| Crystal | Space group | Functional | Remark | Configurational energy relative to the ordered P-31m structure containing 67% unlike pairs [meV atom⁻¹] |
|---|---|---|---|---|
| S6TiZr2 | P-31c, No. 163 | vdW-DF3-opt1 | doubtful: it includes the strain energy of another functional's geometry | -0.166 |